Mg8B5N10I (space group Imma), I antisite on the N site, Wyckoff 16j, x = 0.14, y = 0.12, z = 0.1 / DD-RSH-CAM (remark: further charges may be stable) / transition level above valence band (+2/0): 2.15 eV / transition level below conduction band (+2/0): 3.22 eV
MoSi2-type Ti2Pd, (1 0 1) surface plane, Ti-terminated, with Pd beneath / DFT (r2SCAN) / work function: 3.2 eV
4H-SiC (space group P63mc), Sc on Si's site next to interstitial O / DFT (r2SCAN) / metastable transition level above valence band (-2/-3): 1.62 eV
Pb3SnTe4 (space group Pm-3m), (2 1 0) surface plane, PbSnTe2-terminated, with Pb2Te2 beneath, from the bulk band edges / hybrid DFT (HSE06) / ionization potential: 4.1 eV